Computed values

PET-OMat-S (machine-learned potential) predicts that the Mn-Ni-Al compound MnNi2Al3 [P4/mmm, tetragonal] has an arithmetic mean of the Voigt and Reuss shear moduli of 73.54 GPa, an aggregate Young's modulus Y (VRH) of 190.3 GPa, a c11 of 233.7 GPa, a c12 of 104.4 GPa, a c13 of 133.9 GPa and a c33 of 176.1 GPa.

PET-OMAD-S (machine-learned potential) gives VGeBi [I4mm, tetragonal] an arithmetic mean of the Voigt and Reuss shear moduli of 42.66 GPa, an aggregate Young's modulus Y (VRH) of 110.4 GPa, a c11 of 165.7 GPa, a c12 of 88.57 GPa, a c13 of 61.14 GPa and a c33 of 97.01 GPa.

GGA-PBEsol predicts that CsNaLiAs [R3m] has a formation energy per atom of -0.44 eV per atom.

PBEsol+DMFT predicts that the Co-Ag-Pd compound Co8AgPd [C2/m, monoclinic] has a maximum long-time d-shell magnetic moment in the paramagnetic phase of 1.074 μB, a maximum instantaneous local moment of a d shell of 1.695 μB and a quasiparticle mass renormalization of 2.713.